DFT results

At the r2SCAN meta-GGA level, KNaCuCl₃ (space group Cmcm, #63) shows a 3p orbital population per K atom (occupied states) of 6.0, a barycentre of the filled part of the K 3p band referenced to the valence band edge Ev of -13.68 eV, a 3d orbital population per Cu atom (occupied states) of 9.9, a barycentre of the filled part of the Cu 3d band referenced to the valence band edge Ev of -0.52 eV, a 3p orbital population per Cl atom (occupied states) of 5.7 and a barycentre of the filled part of the Cl 3p band referenced to the valence band edge Ev of -3.72 eV.
According to r2SCAN+U, Sr3Mn2RuO9 (space group P-3m1) has an interband imaginary permittivity ε″ at 0.5 eV of 15, an interband imaginary permittivity ε″ at 0.75 eV of 8.0, an interband imaginary permittivity ε″ at 1 eV of 3.1, an interband imaginary permittivity ε″ at 1.25 eV of 1.1, an interband imaginary permittivity ε″ at 1.5 eV of 1.5 and an interband imaginary permittivity ε″ at 2 eV of 3.6.
According to r2SCAN+U, MnPaF₆ (space group R3̄, #148) has an in-plane (ab) electron effective mass of 9.1 m₀ and an electron mass parallel to the c-axis of 8.1 m₀.
According to r2SCAN + spin-orbit coupling, HfI₄ (hafnium tetraiodide) (space group C2/c, #15) has a r2SCAN Eg w/ SOC of 2.05 eV.
According to r2SCAN meta-GGA, CeTiGe (space group I4/mmm) has a magnetization of 0.51 T and a spin polarization ratio at the Fermi level of 66 %.
At the r2SCAN meta-GGA level, Ba₄Rh₃NbO₁₂ (space group R3̄m, #166) shows a mean Bader charge on barium atoms of 1.62 e, a mean Bader charge on rhodium atoms of 1.47 e, a mean Bader charge on niobium atoms of 2.79 e and a mean Bader charge on oxygen atoms of -1.14 e.
According to r2SCAN meta-GGA, Lu₆Ni₂Sn (space group Immm, #71) has a reflectance at 450 nm of 48 %, a reflectance at 550 nm of 52 %, a reflectance at 633 nm of 54 % and a reflectance at 650 nm of 54 %.
At the r2SCAN meta-GGA level, Pr8C8Cl5 (space group P21/c) shows a N(EF) of 0.25 per eV per atom.
According to r2SCAN meta-GGA, MgGaSn (space group P1̄, #2) has a small-sphere absorption in water over the 400–700 nm range of 11 μm²/μm³ and a small-sphere absorption in water over the 700–1350 nm range of 2.4 μm²/μm³.
According to r2SCAN meta-GGA, BiAlS₂ (space group P2/c, #13) has a shear modulus G of 26.2 GPa, an E-modulus of 70.6 GPa, a Poisson's ratio σ of 0.35, a mass per unit volume of 5.65 g/cm^3, a K of 75.6 GPa and a universal anisotropy index A^U of 9.0.
According to HSE06 hybrid DFT, ZnNi₂IrO₆ (space group R3, #146) has a calculated VBM–CBM gap of 0.82 eV.
According to r2SCAN meta-GGA, Cs₄YAc₃O₈ (space group R3̄m, #166) has a shortest Y–O bond length of 2.38 Å, a shortest Ac–O bond length of 2.52 Å and a shortest Cs–O bond length of 3.13 Å.
According to r2SCAN meta-GGA, V₅Cr₆Al (space group Immm, #71) has a N(EF) of 0.74 per eV per atom.
At the r2SCAN meta-GGA level, Ba₂IrO₄ (space group I4₁/acd, #142) shows a shear modulus G of 51.2 GPa, an E-modulus of 135 GPa, a Poisson's ratio σ of 0.31, a mass per unit volume of 8.16 g/cm^3, a K of 119 GPa and a universal anisotropy index A^U of 0.31.
According to r2SCAN meta-GGA, Zr4GaPN2 (space group P-6m2) has a 4d orbital population per Zr atom (occupied states) of 2.8, a zirconium 4d band centre (filled states only, Fermi level at zero) of -3.20 eV, a 4s orbital population per Ga atom (occupied states) of 1.2, a gallium 4s band centre (filled states only, Fermi level at zero) of -6.26 eV, a 4p orbital population per Ga atom (occupied states) of 2.2 and a gallium 4p band centre (filled states only, Fermi level at zero) of -2.37 eV.
According to r2SCAN meta-GGA, MgGa (space group Pmma, #51) has a mean Bader charge on magnesium atoms of 1.52 e and a mean Bader charge on gallium atoms of -1.52 e.